Compound	Symmetry	Theory	Remark	net spin moment [Bohr magnetons per atom]
Ni6SnS2	I4mm	DFT (r2SCAN)	the magnetic order is undecided	0.02